Calculated properties

Hg3SeTe2 (Imm2) by PBE (remark: doubtful: it includes the strain energy of another functional's geometry) -> enthalpy of formation -0.2 eV/atom
ordered Si0.5Ge0.25Sn0.25 (Cm) by PBEsol -> unit-cell parameter a 17.71 Å, unit cell dimension b 4.000 Å, unit cell dimension c 8.249 Å, density 4.338 g/cm3, mean NN distance 2.432 Å, lattice angle β of the conventional cell 103.4 °
Cd2HfZrO6 (I4/m) by PBE -> density 7.428 g/cm3, mean NN distance 2.143 Å, unit-cell parameter a 5.699 Å, unit cell dimension c 8.129 Å, average of the 6 shortest interatomic distances from the Zr site 2.098 Å
SrCaGaTaO6 (I-4) by r2SCAN -> unit-cell parameter a 5.496 Å, unit cell dimension c 7.925 Å, density 6.580 g/cm3, mean NN distance 2.090 Å